At the LAK ΔSCF on r²SCAN geometries level, an O atom (bonded to 1 W at 1.97 Å and 2 Hf at 2.02 to 2.07 Å; 2.0 Å into the monoclinic HfO2(010) from the electrode's outer plane) in a stack of monoclinic HfO2(010) between W(110) electrodes (remark: atoms' shifts narrowly missed their lab check; one small model of the interface; the shift's zero is unsure by a few tenths of an eV) shows a ΔEB(O 1s) relative to the m-HfO2(010) average taken 3–5.5 Å from the metal electrode of -0.50 eV. According to HSE06 ΔSCF, an O atom (bonded to 2 Al at 1.83 to 2.03 Å and 2 Zn at 1.96 to 2.00 Å; bonded to the added Al; 0.6 Å into the amorphous InGaZn4O7 from the interface) at Al on Zn's site with added H (charge +2; 2.2 Å into the amorphous InGaZn4O7 from the interface) in a stack of amorphous Al2O3 on amorphous InGaZn4O7 (remark: atoms' shifts narrowly missed their lab check; one small model of the interface; includes a wider rearrangement of the stack) has a ΔBE(O 1s) vs. the interior mean of defect-free amorphous InGaZn4O7 of 1.33 eV. At the HSE06 ΔSCF on r²SCAN geometries level, an O atom (neighbours Zn at 1.91 Å (which has 3 O), Zn at 1.95 Å (4 O), Zn at 2.00 Å (4 O), Zn at 2.07 Å (5 O); 2.73 Å from the defect) at an O vacancy (charge 0; the missing O was bonded to 1 In and 3 Zn; nearest metals In at 1.9 Å, Zn at 2.0 Å, Zn at 2.5 Å, Zn at 2.6 Å and Zn at 3.3 Å) in amorphous InZnO_x (In/Zn = 1/2) (remark: not checked against measurements; a learned potential made the glass; the structure isn't a minimum in HSE06; includes a lasting rearrangement of the glass) shows an O 1s chemical shift in binding energy, referenced to the average of all O sites in the defect-free film of 0.59 eV. According to HSE06 ΔSCF on r²SCAN geometries, an O atom (neighbours Ga at 1.86 Å (which has 4 O), Ga at 1.87 Å (4 O), In at 2.18 Å (6 O)) in a-In–Ga–Zn–O with cation ratio In:Ga:Zn = 4:2:3 (pristine, quenched model 3) (remark: not checked against measurements; a learned potential made the glass) has an O 1s chemical shift in binding energy, referenced to the average of all O sites in the defect-free film of 0.27 eV. At the PBEsol ΔSCF on r²SCAN geometries level, Li_{Zn}-Mg_{Zn} in zincite (ZnO) (charge -1, atom: O with 1 Mg at 1.92 Å, 2 Zn at 1.92 Å and 1 Li at 1.98 Å, 1.9 Å from the defect) (remark: such values missed their lab check) shows an O 1s core-electron binding energy shift (ΔCEBE) relative to the pristine lattice of -1.12 eV. According to r²SCAN ΔSCF on r²SCAN+rVV10 geometries, an O atom (in OS; bonded to S) of reacted SOCl2 (split into OS (on Rh) and 2 × Cl (on Rh)) on uncovered (111) face of rhodium (areal coverage of 1.01 per square nanometer) (remark: not checked against measurements; other products may be lower) has an O 1s binding energy plus the adsorbate-free surface's work function minus the 1s binding energy of O bonded to S in gaseous SOCl2 of -4.19 eV, an initial-state contribution to the O 1s core-level shift relative to O bonded to S in gas-phase SOCl2, with the work function of the adsorbate-free surface added of -0.76 eV and a final-state contribution to the O 1s core-level shift relative to O bonded to S in gas-phase SOCl2, with the work function of the adsorbate-free surface added of -3.43 eV. At the HSE06 ΔSCF on r²SCAN geometries level, an O atom (neighbours Ga at 1.79 Å (which has 4 O), Ga at 1.79 Å (4 O); 2.96 Å from the defect) at an O vacancy holding one H (charge +1; as H on metal; the missing O was bonded to 1 Ga and 2 Zn; nearest metals Zn at 1.9 Å, Zn at 2.1 Å, Ga at 2.1 Å, Zn at 2.8 Å and In at 3.3 Å) in am-InGaZnO4 (remark: not checked against measurements; a learned potential made the glass; includes a lasting rearrangement of the glass; without the cell's charged background, about 0.2 eV higher per unit of positive charge) shows an O 1s chemical shift in binding energy, referenced to the average of all O sites in the defect-free film of -0.34 eV. At the HSE06 ΔSCF on r²SCAN geometries level, an O atom (neighbours Zn at 1.93 Å (which has 4 O), In at 2.19 Å (4 O), In at 2.31 Å (6 O), In at 2.36 Å (7 O); 3.24 Å from the defect) at interstitial H (charge -1; as H on metal; nearest metals In at 1.8 Å, Zn at 2.3 Å, Zn at 2.7 Å, Zn at 2.9 Å and Zn at 3.0 Å) in amorphous InZnO_x (In/Zn = 1/1) (remark: not checked against measurements; a learned potential made the glass; usually not the lowest form at this charge; includes a lasting rearrangement of the glass; without the cell's charged background, about 0.2 eV higher per unit of positive charge) shows an O 1s chemical shift in binding energy, referenced to the average of all O sites in the defect-free film of -0.54 eV. At the r²SCAN ΔSCF on HSE06 geometries level, an O atom (bonded to 1 H at 0.97 Å, 1 Ga at 1.86 Å and 1 Al at 2.06 Å; bonded to the added H; 0.7 Å into the amorphous InGaZnO4 from the interface) at an O vacancy with added 2 H (charge +4; 1.8 Å into the amorphous InGaZnO4 from the interface) in a stack of non-crystalline Al2O3 layer over a non-crystalline InGaZnO4 underlayer (remark: atoms' shifts narrowly missed their lab check; one small model of the interface; includes a wider rearrangement of the stack; atoms move off their sites; the passivant doesn't stay bonded at the defect; the defect has rebonded away from its first site) shows an O 1s core-level shift (CLS) referenced to the same atom in the defect-free cell of 3.34 eV. According to RPBE ΔSCF on r²SCAN+rVV10 geometries, an O atom (bonded to H and C, and to Cu of the surface; donating an H bond to O) of intact adsorbed hexafluoroacetylacetone (enol) on uncovered (111) face of copper (areal coverage of 1.14 per square nanometer) (remark: not checked against measurements) has a core-level O 1s binding-energy shift (relative to O bonded to H and C in gaseous Hhfac, after adding the adsorbate-free surface's work function) of -3.28 eV. According to r²SCAN ΔSCF on HSE06 geometries, an O atom (bonded to 2 Si at 1.60 to 1.67 Å with an angle of 151°; 4.0 Å from the defect's centre; 0.9 Å into the amorphous SiO2 from the interface) at interstitial H (charge -1; 3.0 Å into the Si from the interface) in a stack of Si(111) with an overlayer of SiO2 (remark: atoms' shifts narrowly missed their lab check; one small model of the interface) has an O 1s core-level shift (CLS) referenced to the same atom in the defect-free cell of -0.54 eV. At the HSE06 ΔSCF on r²SCAN geometries level, an O atom (neighbours Zn at 1.95 Å (which has 4 O), Zn at 2.12 Å (4 O), In at 2.13 Å (5 O), In at 2.15 Å (5 O)) in amorphous InZnO_x (In/Zn = 1/3) (pristine, quenched model 3) (remark: not checked against measurements; a learned potential made the glass) shows an O 1s chemical shift in binding energy, referenced to the average of all O sites in the defect-free film of -0.01 eV. At the r²SCAN ΔSCF level, an O atom (neighbours In at 2.03 Å (which has 4 O), Zn at 2.13 Å (4 O), Zn at 2.13 Å (4 O), In at 2.44 Å (6 O); 2.6 Å from the defect) at an O vacancy holding one H (charge +1; as H on metal; the missing O was bonded to 3 In and 1 Zn; nearest metals Zn at 1.9 Å, In at 2.2 Å, In at 2.3 Å, In at 2.7 Å and Zn at 3.6 Å) in amorphous In-Ga-Zn oxide (In:Ga:Zn = 1:1:2) (remark: not checked against measurements; a learned potential made the glass; includes a lasting rearrangement of the glass; without the cell's charged background, about 0.2 eV higher per unit of positive charge) shows an O 1s chemical shift in binding energy, referenced to the average of all O sites in the defect-free film of 0.27 eV. According to PBEsol ΔSCF on r²SCAN+rVV10 geometries, an O atom (in CH2O2; bonded to H and C; donating an H bond to O) of reacted HCOOH (turned into C2H5O2 (with CH3 from the slab, on Si)) on (101) surface of α-cristobalite SiO2 bearing 2.4 trimethylsiloxy and 2.4 OH groups per square nanometer (areal coverage of 0.61 per square nanometer) (remark: not checked against measurements; one of several forms of this termination; other products may be lower) has a ΔBE(O 1s) vs. O bonded to H and C in HCOOH(g) of -3.13 eV. According to LAK ΔSCF on r²SCAN geometries, an O atom (neighbours In at 2.10 Å (which has 5 O), In at 2.13 Å (5 O), In at 2.14 Å (5 O), Zn at 2.41 Å (5 O); 2.88 Å from the defect) at an O vacancy holding one H (charge +1; as H on metal; the missing O was bonded to 4 In; nearest metals In at 2.0 Å, In at 2.2 Å, In at 2.8 Å, In at 3.0 Å and In at 3.6 Å) in amorphous InZnO_x (In/Zn = 5/1) (remark: not checked against measurements; a learned potential made the glass; without the cell's charged background, about 0.2 eV higher per unit of positive charge) has an O 1s chemical shift in binding energy, referenced to the average of all O sites in the defect-free film of 0.14 eV. At the PBEsol ΔSCF on HSE06 geometries level, an O atom (bonded to 2 Al at 1.72 to 1.74 Å with an angle of 126°; 5.6 Å into the amorphous Al2O3 from the interface) in a stack of Al2O3 on In-terminated InAs(001) (remark: atoms' shifts narrowly missed their lab check; one small model of the interface) shows an O 1s chemical shift from the average binding energy in the bulk-like region of the amorphous Al2O3 of -1.01 eV, an O 1s BE shift due to initial-state effects, relative to the average BE inside the a-Al2O3 layer of -0.82 eV and a final-state contribution to the O 1s core-level shift relative to the mean line inside the amorphous Al2O3 of -0.19 eV. According to r²SCAN ΔSCF on HSE06 geometries, an O atom (bonded to 1 Si at 1.69 Å and 2 Al at 1.76 to 1.91 Å; 2.5 Å from the defect's centre; 1.0 Å into the amorphous Al2O3 from the interface) at an O vacancy with added H (charge +1; 0.3 Å into the amorphous Al2O3 from the interface) in a stack of non-crystalline Al2O3 layer over a non-crystalline SiO2 underlayer (remark: atoms' shifts narrowly missed their lab check; one small model of the interface; includes a wider rearrangement of the stack) has an O 1s core-level shift (CLS) referenced to the same atom in the defect-free cell of 1.12 eV. At the PBEsol ΔSCF on r²SCAN+rVV10 geometries level, an O atom (in C8H10O2Ru; bonded to C, and to Co of the surface; one of 2 alike) of the adsorbed product of the step Ru(dmbd)(CO)3 → Ru(dmbd)(CO)2* + CO* (dmbd = 2,3-dimethylbutadiene) on uncovered (0001) face of cobalt (areal coverage of 1.19 per square nanometer) (remark: not checked against measurements; the product may have lower forms) shows a vacuum-referenced O 1s BE shift (WF of the adsorbate-free surface added) from O bound to C in Ru(DMBD)(CO)3 vapor of -3.11 eV. At the r²SCAN ΔSCF level, an O atom (neighbours Ga at 1.83 Å (which has 5 O), Zn at 1.83 Å (4 O), Ga at 1.85 Å (4 O); 2.98 Å from the defect) at an O vacancy holding one H (charge +1; as H on metal; the missing O was bonded to 3 Ga; nearest metals Ga at 1.9 Å, Ga at 2.4 Å, Ga at 2.6 Å, Ga at 3.0 Å and Zn at 3.3 Å) in amorphous Ga-Zn oxide (Ga:Zn = 2:1) (remark: not checked against measurements; a learned potential made the glass; includes a lasting rearrangement of the glass; without the cell's charged background, about 0.2 eV higher per unit of positive charge) shows an O 1s chemical shift in binding energy, referenced to the average of all O sites in the defect-free film of -0.65 eV. At the PBEsol ΔSCF on r²SCAN+rVV10 geometries level, an O atom (in CO; bonded to C) of reacted CoCp(CO)2 (split into C6H5CoO (on W) and CO (on W)) on uncovered (110) face of tungsten (areal coverage of 0.88 per square nanometer) (remark: not checked against measurements; other products may be lower) shows a core-level O 1s binding-energy shift (relative to O bonded to C in gaseous CoCp(CO)2, after adding the adsorbate-free surface's work function) of -2.97 eV. At the LAK ΔSCF on r²SCAN geometries level, an O atom (neighbours Ga at 1.88 Å (which has 4 O), Zn at 1.98 Å (4 O), Zn at 2.01 Å (5 O); 2.98 Å from the defect) at an O vacancy holding one H (charge +1; as H on metal; the missing O was bonded to 2 Ga and 1 Zn; nearest metals Ga at 1.7 Å, Zn at 1.8 Å, Ga at 3.0 Å, Zn at 3.5 Å and Zn at 3.5 Å) in amorphous GaZnO_x (Ga/Zn = 1/5) (remark: not checked against measurements; a learned potential made the glass; includes a lasting rearrangement of the glass; without the cell's charged background, about 0.2 eV higher per unit of positive charge) shows an O 1s chemical shift in binding energy, referenced to the average of all O sites in the defect-free film of -0.51 eV. At the r²SCAN ΔSCF level, an O atom (of a hydroxyl; neighbours Zn at 1.99 Å (which has 4 O), In at 2.17 Å (5 O), In at 2.59 Å (6 O); H at 1.010 Å; 1.01 Å from the defect) at interstitial H (charge +1; as a hydroxyl; nearest metals Zn at 2.4 Å, In at 2.6 Å, In at 2.7 Å, Zn at 2.8 Å and Ga at 2.9 Å) in a-In–Ga–Zn–O with cation ratio In:Ga:Zn = 2:2:1 (remark: a learned potential made the glass; without the cell's charged background, about 0.2 eV higher per unit of positive charge) shows an O 1s chemical shift in binding energy, referenced to the average of all O sites in the defect-free film of 0.83 eV. At the HSE06 ΔSCF on r²SCAN geometries level, a Hf_{Mg} center in MgO in Fm-3m (charge +2, atom: O with 1 Hf at 2.08 Å and 5 Mg at 2.17 Å, 2.1 Å from the defect) (remark: such values missed their lab check) shows an O 1s core-electron binding energy shift (ΔCEBE) relative to the pristine lattice of 1.57 eV. At the HSE06 ΔSCF on r²SCAN geometries level, As_{Ge}-V_{O} in tetragonal GeO2 (charge +1, atom: O with 1 As at 1.90 Å and 2 Ge at 1.90 to 1.97 Å, 1.9 Å from the defect) (remark: such values missed their lab check) shows an O 1s core-electron binding energy shift (ΔCEBE) relative to the pristine lattice of 0.35 eV. According to PBEsol ΔSCF on r²SCAN+rVV10 geometries, an O atom (in C5H9O2; bonded to C, and to Ti of the surface; one of 2 alike) of reacted tBuCOOH (split into C5H9O2 (on Ti) and H (on Ti)) on clean TiN(100) (areal coverage of 0.86 per square nanometer) (remark: not checked against measurements; other products may be lower) has a core-level O 1s binding-energy shift (relative to O bonded to C in gaseous tBuCOOH, after adding the adsorbate-free surface's work function) of -3.05 eV. At the HSE06 ΔSCF level, an O atom (bonded to 3 Al at 1.75 to 1.89 Å; 5.3 Å from the defect's centre; 3.4 Å into the amorphous Al2O3 from the interface at the Ga face (0001) of Al0.25Ga0.75N) at an O vacancy (charge +1; spin moment 1 μB; 4.8 Å into the amorphous Al2O3 from the interface at the Ga face (0001) of Al0.25Ga0.75N) in a stack of Al2O3 layer on the (0001) surface of Al0.25Ga0.75N (remark: atoms' shifts narrowly missed their lab check; one small model of the interface; the glass has partly ordered; the mean of any spin-split line; atoms move off their sites) shows an O 1s core-level shift (CLS) referenced to the same atom in the defect-free cell of 0.60 eV. According to r²SCAN ΔSCF, an O atom (neighbours In at 2.10 Å (which has 4 O), In at 2.12 Å (5 O), In at 2.21 Å (5 O); 2.67 Å from the defect) at an O vacancy holding one H (charge +1; as H on metal; the missing O was bonded to 3 In; nearest metals In at 2.2 Å, In at 2.2 Å, In at 2.3 Å, In at 3.8 Å and In at 3.8 Å) in am-In2O3 (remark: not checked against measurements; a learned potential made the glass; without the cell's charged background, about 0.2 eV higher per unit of positive charge) has an O 1s chemical shift in binding energy, referenced to the average of all O sites in the defect-free film of 0.01 eV. At the r²SCAN ΔSCF on HSE06 geometries level, an O atom (bonded to 1 Si at 1.63 Å and 2 Hf at 2.26 to 2.30 Å; 1.8 Å into the amorphous SiO2 from the SiO2/HfO2 interface nearest the channel's upper face) in a stack of HfO2 on Si(001) with a nitrided SiO2 interfacial layer (remark: atoms' shifts narrowly missed their lab check; one small model of the interface) shows an O 1s binding energy minus its mean inside the amorphous SiO2 on the top side of the channel of -0.98 eV. According to r²SCAN ΔSCF, an O atom (of a hydroxyl; neighbours Zn at 2.02 Å (which has 4 O), In at 2.13 Å (5 O), In at 2.52 Å (6 O); H at 1.014 Å; 1.01 Å from the defect) at interstitial H (charge +1; as a hydroxyl; nearest metals Zn at 2.5 Å, In at 2.5 Å, Ga at 2.6 Å, Zn at 2.7 Å and Zn at 3.0 Å) in amorphous In-Ga-Zn oxide (In:Ga:Zn = 5:1:6) (remark: a learned potential made the glass; includes a lasting rearrangement of the glass; without the cell's charged background, about 0.2 eV higher per unit of positive charge) has an O 1s chemical shift in binding energy, referenced to the average of all O sites in the defect-free film of 1.16 eV. At the HSE06 ΔSCF on r²SCAN geometries level, an O atom (of a hydroxyl; neighbours Zn at 1.91 Å (which has 5 O), Ga at 2.02 Å (5 O); H at 0.967 Å; 0.97 Å from the defect) at interstitial H (charge -1; as a hydroxyl; nearest metals Zn at 2.3 Å, Ga at 2.4 Å, Zn at 2.9 Å, In at 2.9 Å and Ga at 3.0 Å) in a-In–Ga–Zn–O with cation ratio In:Ga:Zn = 1:2:1 (remark: a learned potential made the glass; metals trap two of the electrons, and in HSE06 such forms are almost never as stable as charge +1; includes a lasting rearrangement of the glass; without the cell's charged background, about 0.2 eV higher per unit of positive charge) shows an O 1s chemical shift in binding energy, referenced to the average of all O sites in the defect-free film of 1.07 eV. At the HSE06 ΔSCF level, an O atom (bonded to 3 Al at 1.80 to 1.94 Å; 2.4 Å from the defect's centre; 2.7 Å into the amorphous Al2O3 from the interface) at an O vacancy (charge 0; 3.1 Å into the amorphous Al2O3 from the interface) in a stack of non-crystalline ZrO2 layer over a non-crystalline Al2O3 underlayer (remark: atoms' shifts narrowly missed their lab check; one small model of the interface; includes a wider rearrangement of the stack; includes this model's interface dipole) shows a ΔBE(O 1s) vs. the interior mean of defect-free amorphous ZrO2 of 0.48 eV. At the HSE06 ΔSCF level, an O atom (bonded to 1 Si at 1.63 Å and 1 Sn at 1.94 Å with an angle of 114°; at the interface) in a stack of amorphous SiO2 on rutile SnO2(101) (remark: atoms' shifts narrowly missed their lab check; one small model of the interface) shows a core-level O 1s binding-energy shift (relative to the mean line inside the rutile SnO2) of 0.98 eV.